Simulation summary

Si(001)-(2×1):H, reaction SiHCl(g) + H* → SiH2Cl* (insertion in a surface bond) at a surface Si atom, surface cell area 2.36 nm² by HSE06-D3(BJ)//r2SCAN+rVV10 (remark: not checked against measurements) -> adsorption energy before reaction (negative if bound) -1.14 eV, reaction energy (from the separated reactants to the product) -2.61 eV